Compound, Case, Functional, Mean Bader charge of the Cl bonded to it (before the kick) [e], Mean Bader charge of the Cu bonded to it (before the kick) [e]
"initially bare Cu(111), then modified (added Cl: 9.1 per nm²)", "recoil ejection of CuCl from the surface, kick along the outward normal to the group CuCl as a whole with ligands that it shared with its neighbours, which has 9 Cu-Cu, 2 Cu-Cl and 2 Cl-Cu bonds to the surface and whose Cu lies 1.60 Å below the highest atom, 0.66 nm² cell at 0 K", r2SCAN, -0.48, 0.16